Simulation summary

Q: What does r²SCAN give for the trigonal ordered Al2CSe0.5S0.5 (11-20) surface (space group P3m1)?
A: The surface formation energy is 1.06 J/m².